Simulation summary

| crystal | space group | system | theory | remark | result |
|---|---|---|---|---|---|
| Ca6ZrSe8 | Fm-3m | (210) surface, ending in Se over 2 Ca (out of Ca2ZrSe2), Se, Ca2Se2 (out of Ca4Se2) and Se and, on the other side, ending in Se over 2 Ca (out of Ca4Se2), Se, ZrSe2 (out of Ca2ZrSe2) and Se | r²SCAN+rVV10 | - | avg. surface energy γs 0.75 J/m2; position of filled surface states above the valence band edge 0.40 eV; mean direction-averaged surface stress (tensile positive) 0.4 N/m |
| Cd2ZnSe2S | Cmc21 | (310) surface, CdSe termination above CdZnSeS, from the bulk band edges | HSE | - | IP 6.42 eV |
| CdI2-type SnSe2 | - | (01-13) surface, Se termination above Sn | r²SCAN+rVV10 | - | outward displacement of the outermost Se atoms relative to the slab centre -0.11 Å |
| kagome-staircase Ni3V2O8 | - | neutral nickel vacancy, 4a site (0, 0, 0), Ni-rich conditions | r²SCAN+U | - | net magnetic moment change Δμ -4 Bohr magnetons |
| WC-type ZrTe | - | dilute limit of Si doping | r²SCAN | it replaces Te; with a chemical potential of -1.75 eV for the replaced atom | solution enthalpy referenced to the pure solute element -0.64 eV |
| α-VIr | - | single Ir ↔ V site swap, charge: 0 | r²SCAN | - | energy cost of swapping two nearby atoms 1.92 eV |
| ordered Sr1.5Ca0.5MnO4 | P4mm | (110) surface, half a layer of O termination above Sr3CaMn2O4 | r²SCAN+U | - | position of filled surface states above the valence band edge 0.44 eV; directionally averaged tensile surface stress 0.5 N/m |
| ordered In0.125Al0.875N | Cm | magnesium-for-aluminum substitution, 2a site (0.09, 0, 0.67), in equilibrium with the host's decomposition products | r²SCAN with HSE06 band edges | further charges may be stable | formation energy for EF in the middle of the band gap 0.23 eV |
| delafossite CuRhO2 | R-3m | Zn on Cu's site, in the growth that favours it most | r²SCAN with HSE06 band edges | further charges may be stable | formation energy (charge +1, Fermi level at VBM) 0.30 eV; formation energy (charge 0, Fermi level at VBM) 2.38 eV |
| Ba4Zr3O10 | I4/mmm | self-trapped hole (STH) | r²SCAN | - | energy gain upon self-trapping 0.51 eV; height of the level above the top of the valence band 1.55 eV; distortion energy E_dist 1.04 eV; hopping activation energy Ea 0.10 eV |
| C18H18Bi2Br6S4 | P-1 | - | r²SCAN+rVV10 | - | theoretical minimum direct band gap 2.51 eV; theoretical band gap including spin-orbit coupling 1.77 eV |
| TbCo4B4 | P42/nmc | (101) surface, half a layer of Tb2B2 termination above Co | r²SCAN | - | outward displacement of the outermost Tb atoms relative to the slab centre 0.05 Å; outward displacement of the outermost B atoms relative to the slab centre -0.24 Å |